When MgPtPd2 (P4/mmm) (-1% biaxial strain in the (001) plane) is calculated with optPBE-vdW, the computed energy gap is 0.0 eV.
When orthorhombic Ga2SeTe2 (Imm2) (at p = 8 GPa) is calculated with LDA, the volume per atom is 24 Å^3/atom.
When hexagonal ordered W0.75Mo0.25Se2 (P-6m2) ((0001) plane strained biaxially by +1.2%) is calculated with rVV10, the minimum optical phonon frequency ω_min at the Γ point (imaginary modes negative) is 14.44 cm⁻¹.
When cubic perovskite KMgF3 (applied [001]–[110] shear of +1.12%) is calculated with GLLB-SC, the computed energy gap is 13.1 eV.